crystal  space group  method  remark  mixing enthalpy with respect to Ima2 Ba2ZnAsBi and Ima2 Ba2ZnPBi [meV/atom]
AsBa4Bi2PZn2  Cm  PBE+D3  doubtful: it includes the strain energy of another functional's geometry  -0.256